{"compound": "surface reaction Ru(dmbd)(CO)₃* -> Ru(CO)₃* + dmbd* over the (101̄5) facet of Ru precovered with 5.9 NH per nm²", "system": "1.69 nm² cell, dmbd: 2,3-dimethylbutadiene", "method": "rev-vdW-DF2", "remark": "the layer rearranges into a higher form than its reference, and a lower one may exist; the search may have missed a lower arrangement of the layer", "ruthenium-carbon distance in the activated complex (bond being broken) [angstrom]": 3.40, "ν_imag of the transition state (magnitude, slab frozen) [cm-1]": 28, "q_ads(TS), net Bader charge [e]": -1.14, "ΔE_ZPE‡ for the forward reaction [eV]": -0.08}
{"compound": "reaction Ru(Me-amd)2(CO)2* → Ru(Me-amd)2(CO)* + CO* on Al-terminated RuAl(100) precovered with 14.9 Al per nm²", "system": "1.61 nm² cell, Me-amd: N,N'-dimethylacetamidinate", "method": "rev-vdW-DF2", "remark": "the saddle has no imaginary mode on a rigid slab; the surface itself rearranges; the layer is metastable; an earlier saddle may be higher", "ruthenium-carbon distance in the activated complex (bond being broken) [angstrom]": 3.03, "q_ads(TS), net Bader charge [e]": -6.13, "ΔE_ZPE‡ for the forward reaction [eV]": -0.10}